Simulation summary

Compound, Case, Theory, Remark, Isotropic ¹⁷O hyperfine coupling [MHz], Principal ¹⁷O hyperfine value (smallest in size) [MHz], Principal ¹⁷O hyperfine value (middle in size) [MHz], Principal ¹⁷O hyperfine value (largest in size) [MHz]
amorphous 1:3:2 indium-gallium-zinc oxide, "O atom (neighbours Ga at 1.87 Å (which has 3 O), Ga at 1.88 Å (5 O), Zn at 2.26 Å (5 O), Zn at 2.37 Å (5 O); 2.94 Å from the defect) at an O vacancy holding one H (charge 0; as H on metal; the missing O was bonded to 1 In and 2 Ga; nearest metals Ga at 1.6 Å, Ga at 1.9 Å, In at 2.5 Å, Zn at 3.3 Å and In at 3.5 Å)", LAK on r2SCAN geometries, not checked against measurements; a learned potential made the glass; it may ionize in a larger cell; this form is never the stable one in HSE06, -75.3, -67.7, -68.0, -90.4
InGaZnO₄ in the amorphous state, "O atom (neighbours Zn at 1.98 Å (which has 4 O), In at 2.11 Å (6 O), In at 2.14 Å (3 O), Zn at 2.22 Å (4 O); 3.5 Å from the defect) at an O vacancy holding one H (charge 0; as H on metal; the missing O was bonded to 1 In and 3 Zn; nearest metals In at 1.6 Å, Zn at 2.2 Å, Zn at 2.3 Å, Zn at 3.0 Å and In at 3.2 Å)", LAK on r2SCAN geometries, not checked against measurements; a learned potential made the glass; it may ionize in a larger cell; this form is never the stable one in HSE06, -66.0, -59.0, -59.0, -80.0
amorphous oxide of In and Zn in the atomic ratio 2:1, "O atom (neighbours Zn at 1.86 Å (which has 4 O), Zn at 1.95 Å (4 O), In at 2.19 Å (6 O); 2.4 Å from the defect) at interstitial H (charge 0; as H on metal; nearest metals Zn at 1.7 Å, In at 2.1 Å, Zn at 3.0 Å, Zn at 3.3 Å and In at 3.4 Å)", HSE06 on r2SCAN geometries, a learned potential made the glass; the structure isn't a minimum in HSE06; this form is never the stable one in HSE06, -38.0, -9.0, -10.0, -95.0
amorphous In-Ga-Zn oxide (In:Ga:Zn = 1:4:1), "O atom (neighbours Ga at 1.83 Å (which has 4 O), Zn at 1.97 Å (6 O), In at 2.08 Å (4 O); 3.33 Å from the defect) at an O vacancy (charge +1; the missing O was bonded to 1 In, 1 Ga and 1 Zn; nearest metals In at 2.0 Å, Ga at 2.1 Å, Zn at 2.2 Å, Ga at 3.3 Å and Ga at 3.7 Å)", r2SCAN meta-GGA, not checked against measurements; a learned potential made the glass; this form is never the stable one in HSE06, -44.9, -35.7, -36.0, -62.9
amorphous Ga2O3, "O atom (neighbours Ga at 1.88 Å (which has 4 O), Ga at 1.89 Å (4 O), Ga at 2.09 Å (4 O); 2.35 Å from the defect) at an O vacancy holding one H (charge 0; as H on metal; the missing O was bonded to 3 Ga; nearest metals Ga at 1.8 Å, Ga at 1.8 Å, Ga at 2.5 Å, Ga at 3.1 Å and Ga at 3.4 Å)", r2SCAN meta-GGA, not checked against measurements; a learned potential made the glass; this form is never the stable one in HSE06, -84.0, -74.0, -74.0, -103
amorphous oxide of In and Ga in the atomic ratio 1:2, "O atom (neighbours Ga at 1.89 Å (which has 4 O), Ga at 2.01 Å (5 O), In at 2.16 Å (5 O), In at 2.37 Å (3 O); 4.93 Å from the defect) at an O vacancy holding one H (charge 0; as H on metal; the missing O was bonded to 2 In and 1 Ga; nearest metals Ga at 1.6 Å, In at 2.2 Å, In at 2.7 Å, Ga at 3.1 Å and Ga at 3.4 Å)", r2SCAN meta-GGA, not checked against measurements; a learned potential made the glass; this form is never the stable one in HSE06, -79.0, -68.0, -69.0, -100
amorphous 5:1:3 indium-gallium-zinc oxide, "O atom (neighbours Ga at 1.85 Å (which has 5 O), In at 2.12 Å (5 O), In at 2.12 Å (4 O); 3.27 Å from the defect) at an O vacancy (charge +1; the missing O was bonded to 3 In and 1 Zn; nearest metals In at 1.9 Å, In at 2.1 Å, In at 2.7 Å, Zn at 2.7 Å and In at 3.6 Å)", r2SCAN meta-GGA, not checked against measurements; a learned potential made the glass; it may ionize in a larger cell; this form is never the stable one in HSE06, -37.3, -27.1, -27.2, -57.6
amorphous oxide of In and Zn in the atomic ratio 1:2, "O atom (neighbours Zn at 1.96 Å (which has 4 O), Zn at 2.02 Å (4 O), Zn at 2.02 Å (5 O), In at 2.16 Å (5 O); 2.48 Å from the defect) at interstitial H (charge 0; as H on metal; nearest metals Zn at 1.7 Å, In at 2.1 Å, In at 2.5 Å, Zn at 2.9 Å and Zn at 3.0 Å)", r2SCAN meta-GGA, a learned potential made the glass; the structure isn't a minimum in HSE06; this form is never the stable one in HSE06, -26.8, -3.1, -3.2, -74.0
amorphous Ga-Zn oxide (Ga:Zn = 1:5), "O atom (neighbours Ga at 1.81 Å (which has 4 O), Zn at 1.90 Å (4 O), Zn at 1.95 Å (3 O); 2.83 Å from the defect) at an O vacancy (charge +1; the missing O was bonded to 1 Ga and 3 Zn; nearest metals Zn at 1.4 Å, Zn at 2.1 Å, Zn at 2.2 Å, Ga at 2.3 Å and Zn at 3.4 Å)", r2SCAN meta-GGA, not checked against measurements; a learned potential made the glass; this form is never the stable one in HSE06, -37.8, -29.2, -29.3, -54.8
amorphous In-Ga-Zn oxide (In:Ga:Zn = 5:1:6), "O atom (neighbours Zn at 1.93 Å (which has 4 O), Zn at 1.94 Å (4 O), In at 2.17 Å (5 O), In at 2.44 Å (6 O); 2.37 Å from the defect) at interstitial H (charge 0; as H on metal; nearest metals Zn at 1.8 Å, Zn at 1.8 Å, In at 2.1 Å, Zn at 2.9 Å and In at 3.5 Å)", LAK on r2SCAN geometries, a learned potential made the glass; the structure isn't a minimum in HSE06; this form is never the stable one in HSE06, -32.9, -10.1, -10.4, -78.0
amorphous Ga-Zn oxide (Ga:Zn = 1:1), "O atom (neighbours Ga at 1.87 Å (which has 3 O), Ga at 1.93 Å (5 O), Zn at 2.10 Å (4 O), Zn at 2.21 Å (5 O); 2.3 Å from the defect) at an O vacancy (charge +1; the missing O was bonded to 1 Ga and 2 Zn; nearest metals Ga at 1.8 Å, Zn at 2.1 Å, Zn at 2.2 Å, Ga at 2.9 Å and Ga at 3.3 Å)", LAK on r2SCAN geometries, not checked against measurements; a learned potential made the glass; this form is never the stable one in HSE06, -80.0, -62.0, -63.0, -114
amorphous In-Ga-Zn oxide (In:Ga:Zn = 2:3:1), "O atom (neighbours Ga at 1.85 Å (which has 4 O), Ga at 1.88 Å (3 O), In at 2.12 Å (5 O); 3.18 Å from the defect) at an O vacancy (charge +1; the missing O was bonded to 2 Ga and 1 Zn; nearest metals Ga at 1.8 Å, Zn at 2.1 Å, Ga at 2.2 Å, Zn at 2.8 Å and Ga at 3.2 Å)", HSE06 on r2SCAN geometries, not checked against measurements; a learned potential made the glass; it may ionize in a larger cell; this form is never the stable one in HSE06, -94.0, -86.0, -87.0, -111
amorphous 2:1:2 indium-gallium-zinc oxide, "O atom (neighbours Ga at 2.00 Å (which has 5 O), Zn at 2.15 Å (5 O), In at 2.16 Å (4 O), In at 2.44 Å (6 O); 3.36 Å from the defect) at an O vacancy (charge +1; the missing O was bonded to 3 In and 1 Zn; nearest metals In at 2.0 Å, Zn at 2.1 Å, In at 2.2 Å, In at 2.6 Å and Zn at 3.6 Å)", r2SCAN meta-GGA, not checked against measurements; a learned potential made the glass; this form is never the stable one in HSE06, -30.8, -22.1, -22.3, -47.9
amorphous oxide of In and Zn in the atomic ratio 1:1, "O atom (neighbours Zn at 1.98 Å (which has 4 O), In at 2.10 Å (6 O), In at 2.13 Å (6 O), In at 2.51 Å (6 O); H at 2.16 Å; 2.16 Å from the defect) at interstitial H (charge 0; as H on metal; nearest metals Zn at 1.7 Å, In at 2.2 Å, Zn at 2.3 Å, In at 2.6 Å and Zn at 2.9 Å)", LAK on r2SCAN geometries, a learned potential made the glass; the structure isn't a minimum in HSE06; this form is never the stable one in HSE06, -35.3, -10.8, -11.1, -84.1
amorphous In-Ga-Zn oxide (In:Ga:Zn = 1:1:4), "O atom (neighbours Zn at 2.00 Å (which has 4 O), Zn at 2.00 Å (4 O), Zn at 2.06 Å (4 O), In at 2.25 Å (5 O); 2.62 Å from the defect) at interstitial H (charge 0; as H on metal; nearest metals Zn at 1.8 Å, Zn at 1.9 Å, Zn at 2.9 Å, Zn at 2.9 Å and Ga at 3.2 Å)", r2SCAN meta-GGA, a learned potential made the glass; this form is never the stable one in HSE06, -24.4, -14.7, -14.9, -43.5
amorphous In-Ga-Zn oxide (In:Ga:Zn = 2:1:1), "O atom (neighbours Zn at 1.90 Å (which has 3 O), Zn at 2.01 Å (4 O), In at 2.11 Å (4 O), In at 2.33 Å (6 O); 2.67 Å from the defect) at an O vacancy (charge +1; the missing O was bonded to 2 In and 2 Zn; nearest metals In at 2.1 Å, Zn at 2.2 Å, In at 2.3 Å, Zn at 2.5 Å and Zn at 3.5 Å)", HSE06 on r2SCAN geometries, not checked against measurements; a learned potential made the glass; it may ionize in a larger cell; this form is never the stable one in HSE06, -83.0, -73.0, -73.0, -103
amorphous In-Ga-Zn oxide (In:Ga:Zn = 3:1:2), "O atom (neighbours Ga at 1.84 Å (which has 4 O), Zn at 2.04 Å (5 O), In at 2.15 Å (6 O), In at 2.39 Å (5 O); 2.96 Å from the defect) at an O vacancy (charge +1; the missing O was bonded to 3 In; nearest metals In at 2.0 Å, In at 2.0 Å, In at 2.2 Å, Ga at 3.5 Å and Zn at 3.7 Å)", r2SCAN meta-GGA, not checked against measurements; a learned potential made the glass; this form is never the stable one in HSE06, -39.7, -31.7, -31.8, -55.5
amorphous oxide of Ga and Zn in the atomic ratio 5:1, "O atom (neighbours Ga at 1.90 Å (which has 3 O), Ga at 1.91 Å (4 O), Ga at 1.92 Å (4 O); 3.18 Å from the defect) at an O vacancy holding one H (charge 0; as H on metal; the missing O was bonded to 3 Ga; nearest metals Ga at 1.7 Å, Ga at 1.8 Å, Ga at 2.4 Å, Ga at 3.4 Å and Ga at 3.7 Å)", HSE06 on r2SCAN geometries, not checked against measurements; a learned potential made the glass; this form is never the stable one in HSE06, -47.6, -37.6, -37.9, -67.2
amorphous oxide of In and Zn in the atomic ratio 1:3, "O atom (neighbours Zn at 1.91 Å (which has 3 O), Zn at 1.97 Å (4 O), Zn at 1.99 Å (4 O), In at 2.42 Å (6 O); 2.49 Å from the defect) at an O vacancy holding two H (charge +1; as two H on metals; the missing O was bonded to 2 In and 2 Zn; nearest metals Zn at 1.8 Å, Zn at 2.4 Å, In at 2.5 Å, In at 2.6 Å and Zn at 2.7 Å)", LAK on r2SCAN geometries, a learned potential made the glass; the structure isn't a minimum in HSE06; this form is never the stable one in HSE06, -32.6, -8.9, -9.2, -79.8
amorphous oxide of Ga and Zn in the atomic ratio 1:2, "O atom (neighbours Ga at 1.85 Å (which has 4 O), Zn at 1.95 Å (4 O), Zn at 1.97 Å (4 O); 4.94 Å from the defect) at an O vacancy holding one H (charge 0; as H on metal; the missing O was bonded to 4 Zn; nearest metals Zn at 1.7 Å, Zn at 2.0 Å, Zn at 2.3 Å, Zn at 2.7 Å and Zn at 3.2 Å)", r2SCAN meta-GGA, not checked against measurements; a learned potential made the glass; it may ionize in a larger cell; this form is never the stable one in HSE06, -71.4, -62.2, -62.3, -89.9
amorphous In-Ga oxide (In:Ga = 1:1), "O atom (neighbours Ga at 1.92 Å (which has 5 O), In at 2.12 Å (5 O), In at 2.21 Å (6 O), In at 2.44 Å (4 O); 2.79 Å from the defect) at an O vacancy (charge +1; the missing O was bonded to 2 In and 1 Ga; nearest metals In at 2.1 Å, In at 2.3 Å, Ga at 3.3 Å, In at 3.4 Å and In at 3.6 Å)", r2SCAN meta-GGA, not checked against measurements; a learned potential made the glass; it may ionize in a larger cell; this form is never the stable one in HSE06, -140, -131, -132, -156
amorphous 1:2:1 indium-gallium-zinc oxide, "O atom (neighbours Ga at 1.86 Å (which has 3 O), Ga at 2.01 Å (5 O), In at 2.14 Å (6 O), Zn at 2.21 Å (5 O); 3.04 Å from the defect) at an O vacancy (charge +1; the missing O was bonded to 1 In, 2 Ga and 1 Zn; nearest metals Ga at 1.8 Å, In at 2.4 Å, Ga at 2.4 Å, Zn at 2.4 Å and Ga at 3.5 Å)", LAK on r2SCAN geometries, not checked against measurements; a learned potential made the glass; this form is never the stable one in HSE06, -45.4, -34.2, -34.7, -67.4